DFT results

rhombohedral ordered In0.6Ga0.4As0.4Sb0.6 in R3m | SevenNet-0 (machine-learned potential) | C44 13.95 GPa | Poisson's ratio (Voigt–Reuss–Hill average) 0.339 | empirically predicted hardness HV 2.192 GPa | longitudinal wave velocity of the polycrystalline aggregate 3.346 km/s | isotropic aggregate VS 1.651 km/s | Debye temperature from elastic constants 175.4 K
tetragonal SrPdTe in I41md | PET-OMAD-S (machine-learned potential) | C44 17.82 GPa | Poisson's ratio (Voigt–Reuss–Hill average) 0.333 | longitudinal wave velocity of the polycrystalline aggregate 3.660 km/s | isotropic aggregate VS 1.833 km/s | Debye temperature from elastic constants 205.4 K
cubic PtGaGe in F-43m | GGA-PBEsol | C44 29.55 GPa | Poisson's ratio (Voigt–Reuss–Hill average) 0.410 | longitudinal wave velocity of the polycrystalline aggregate 3.942 km/s | isotropic aggregate VS 1.540 km/s | Debye temperature from elastic constants 199.8 K
tetragonal Fr2CuF5 in P4/mmm | HSE | C44 13.27 GPa | largest on-site spin moment 1.309 Bohr magnetons | Poisson's ratio (Voigt–Reuss–Hill average) 0.265 | longitudinal wave velocity of the polycrystalline aggregate 2.757 km/s | isotropic aggregate VS 1.559 km/s | Debye temperature from elastic constants 181.4 K